Simulation summary

compound & symmetry & theory & hole density-of-states effective mass (HSE06) [m0] \\
\hline
CdZn$_{2}$Se$_{3}$ & Cc & HSE06 with spin-orbit coupling where it matters, at 300 K & 0.92 \\
CdSbP & C2 & HSE06 with spin-orbit coupling where it matters, at 300 K & 0.66 \\
Ag2ZnGeTe4 & I-4 & HSE06 with spin-orbit coupling where it matters, at 300 K & 0.31 \\
FeSi-type ruthenium monosilicide & - & HSE06 with spin-orbit coupling where it matters, at 300 K & 2.49 \\